| crystal | system | functional | e²qQ/h for ¹⁷O [MHz] | integrated spin magnetization in the atom's Voronoi volume [electrons] |
|---|---|---|---|---|
| m-HfO2 | nearest-neighbor Nb_Hf–Sc_Hf pair, charge +1, spin 1/2, about C1 symmetry, nucleus: O with 3 Hf at 2.03 to 2.16 Å, 2.83 Å from the atom with the most spin | r2SCAN on HSE06 geometries | -1.11 | 0.053 |